{"formula": "C12H8Br2N4Ni", "sg": "Pnnm", "xc": "r2SCAN+rVV10", "shortest C–H distance [angstrom]": 1.08, "shortest C–N distance [angstrom]": 1.16, "nearest-neighbour C–C distance [angstrom]": 1.38, "shortest Ni–N distance [angstrom]": 2.08, "shortest Ni–Br distance [angstrom]": 2.57}
{"formula": "Cr2Co3Ir3", "sg": "Amm2, orthorhombic", "xc": "DFT-r2SCAN", "nearest-neighbour Co–Co distance [angstrom]": 2.52, "shortest Cr–Ir distance [angstrom]": 2.57, "shortest Cr–Co distance [angstrom]": 2.60}
{"formula": "NaNpF6", "sg": "Fm-3m, cubic", "xc": "r2SCAN+U", "shortest Np–F distance [angstrom]": 2.07, "shortest Na–F distance [angstrom]": 2.28}
{"formula": "C2H6Cd3I6N2O2", "sg": "Pnnm, orthorhombic", "xc": "r2SCAN+rVV10", "shortest N–H distance [angstrom]": 1.01, "shortest C–H distance [angstrom]": 1.10, "shortest C–O distance [angstrom]": 1.25, "shortest Cd–O distance [angstrom]": 2.32, "shortest H–I distance [angstrom]": 2.76, "shortest Cd–I distance [angstrom]": 2.92}
{"formula": "Ni3Si2", "sg": "Fdd2, orthorhombic", "xc": "DFT-r2SCAN", "shortest Ni–Si distance [angstrom]": 2.30}
{"formula": "KBe4SbO7", "sg": "P63mc, hexagonal", "xc": "DFT-r2SCAN", "shortest Be–O distance [angstrom]": 1.65, "shortest Sb–O distance [angstrom]": 1.99, "shortest K–O distance [angstrom]": 2.74}
{"formula": "K3Mg2VF9", "sg": "P-3m1, trigonal", "xc": "r2SCAN+U", "shortest Mg–F distance [angstrom]": 1.98, "shortest V–F distance [angstrom]": 2.07, "shortest K–F distance [angstrom]": 2.84}
{"formula": "Zr2NiZn16", "sg": "R3m, rhombohedral", "xc": "DFT-r2SCAN", "nearest-neighbour Zn–Zn distance [angstrom]": 2.47, "shortest Ni–Zn distance [angstrom]": 2.55, "shortest Zr–Ni distance [angstrom]": 2.87, "shortest Zr–Zn distance [angstrom]": 3.01}
{"formula": "EuCoAs2", "sg": "Cmcm", "xc": "DFT-r2SCAN", "shortest Co–As distance [angstrom]": 2.27, "shortest Eu–As distance [angstrom]": 3.12}
{"formula": "RbTlBe2F8", "sg": "C2/m, monoclinic", "xc": "DFT-r2SCAN", "shortest Be–F distance [angstrom]": 1.48, "shortest Tl–F distance [angstrom]": 2.16, "shortest Rb–F distance [angstrom]": 2.87}
{"formula": "RbK2MgBr5", "sg": "Immm, orthorhombic", "xc": "r2SCAN+rVV10", "shortest Mg–Br distance [angstrom]": 2.56, "shortest K–Br distance [angstrom]": 3.18, "shortest Rb–Br distance [angstrom]": 3.75}
{"formula": "C20H12FeN8Pt", "sg": "P-1, triclinic", "xc": "r2SCAN+rVV10", "shortest C–H distance [angstrom]": 1.08, "shortest C–N distance [angstrom]": 1.16, "nearest-neighbour C–C distance [angstrom]": 1.37, "shortest Fe–N distance [angstrom]": 1.89, "shortest Pt–C distance [angstrom]": 1.97}